1. ScCu4Au (F-43m): DFT-r2SCAN real part ε1 of the complex permittivity for 633 nm light -2.3, optical dielectric constant (imaginary part, 633 nm) 21
2. Fe4P12Zr (Im-3): DFT-r2SCAN plasma energy 0.89 eV, rms Fermi velocity ⟨v_F²⟩^(1/2) 2.35 ×10⁵ m/s, electrical resistivity times electron MFP 205 ×10⁻¹⁶ Ω m²
3. Br8Ga2KPa (P2/m): r2SCAN+rVV10 zz component of the K electric-field-gradient tensor in its principal axis system 1.21 ×10²¹ V/m², quadrupole asymmetry parameter for potassium 0.83, magnitude of the K quadrupole coupling constant 1.76 MHz, highest pure quadrupole resonance frequency of potassium 0.977 MHz, zz component of the Ga electric-field-gradient tensor in its principal axis system 5.98 ×10²¹ V/m², quadrupole asymmetry parameter for gallium 0.63
4. C2LiO6Tl (R-3): DFT-HSE06 calculated minimum direct band gap 4.37 eV, calculated SOC-corrected band gap 3.45 eV, calculated direct band gap with SOC 4.38 eV